Calculated properties

Compound & System & Theory & Remark & Energy of the most strongly bound state found (relative to the separated reactants) [eV] & Reaction energy (from the most strongly bound state found to the separated products) [eV] \\
\hline
α-AlF3(01-12) at the hexacoordinated surface site & ligand transfer F* + Ga(CH3)3 → CH3* + GaF(CH3)2, which hands CH3 to a top Al atom (originally bonded to 6 F), 1.92 nm² surface cell & HSE06-D3(BJ)//r2SCAN+rVV10 & not checked against measurements & -2.00 & 2.71 \\